Computed values

Within PBEsol on HSE06 geometries, the complex formed by a silicon vacancy and the hydrogen interstitial (V(Si)–H(i)) in 4H-silicon carbide (P6_3mc) (4H polytype, charge -1, spin 1, on the hexagonal site of Si, about C3v symmetry, nucleus: C with 1 H at 1.10 Å and 3 Si at 1.86 Å, 3.31 Å from the atom with the most spin) is found to have an isotropic ¹³C hyperfine coupling a of -3.11 MHz, an axial ¹³C hyperfine coupling b (A∥ = a + 2b) of -0.13 MHz and a net spin on the atom (in its Voronoi cell) of 0.010 electrons.

As on C's site next to a vacancy of C in C (Fd-3m) (charge 0, spin 1/2, about C2h symmetry, nucleus: C with 4 C at 1.52 to 1.55 Å, 2.44 Å from the atom with the most spin, mean of 4 alike) was studied in PBEsol on HSE06 geometries, where its isotropic ¹³C hyperfine coupling a equals 5.57 MHz, its axial ¹³C hyperfine coupling b (A∥ = a + 2b) equals 2.03 MHz and its net spin on the atom (in its Voronoi cell) equals 0.014 electrons.